Calculated properties

Hf3Te4 [C2/m] by r2SCAN+rVV10 => formation energy per atom -0.87 eV/atom